Formula, System, Theory, Remark, "Lowest-energy removal cost among the sites examined, any ligands taken off the surface [eV]"
rearranged bare monoclinic ZrO₂(001) after adsorption of 2.8 HBr/nm², "removal of one surface atom as H2O(g), 1.07 nm² surface cell", rev-vdW-DF2//r2SCAN+rVV10, "not checked against measurements; a rebuilt layer, which a real surface needn't reach; an upper bound", 1.81
initially bare HfO₂(1̄11) (monoclinic phase) + 5.3 HCl/nm² adsorbed, "removal of one surface atom as HfCl4(g), 1.31 nm² surface cell", rev-vdW-DF2//r2SCAN+rVV10, "not checked against measurements; a rebuilt layer, which a real surface needn't reach; an upper bound", 6.00
Ge(111)–Cl (one Cl per surface Ge) after uptake of 21.7 O per nm², "removal of one surface atom as GeCl2(g), 1.25 nm² surface cell", HSE06//r2SCAN+rVV10, "not checked against measurements; a rebuilt layer, which a real surface needn't reach; an upper bound", 5.04
α-MoO₃(010) (initially bare) at a coverage of 3.1 HBr/nm², "removal of one surface atom as H2O(g), 1.29 nm² surface cell", HSE06//r2SCAN+rVV10, "not checked against measurements; a rebuilt layer, which a real surface needn't reach; an upper bound; the slab may be too thin", 0.99
"O adsorbed on clean Pd(111), coverage 1.3 nm⁻²", "removal of one surface atom as Pd(g), 0.79 nm² surface cell", r2SCAN+rVV10, not checked against measurements; an upper bound; its electronic state is in doubt; r2SCAN+rVV10's magnetism here may be an artefact, 5.73
"rearranged form of amorphous Al2O3 with OH, after adsorbing 0.9 HCl per nm²", "removal of one surface atom as H2O(g), 1.11 nm² cell", RPBE//r2SCAN+rVV10, "not checked against measurements; a rebuilt layer, which a real surface needn't reach; an upper bound; one patch of a glass that a learned potential made", 0.57
"H adsorbed on clean Ag(111), coverage 13.9 nm⁻²", "removal of one surface atom as AgH(g), 0.86 nm² surface cell", RPBE//r2SCAN+rVV10, not checked against measurements; an upper bound, 1.58
"initially bare 4H-SiC(11-20), after adsorbing 14.9 F per nm²", "removal of one surface atom as SiF3(g), 1.07 nm² cell", HSE06//r2SCAN+rVV10, "not checked against measurements; a rebuilt layer, which a real surface needn't reach; an upper bound", 2.98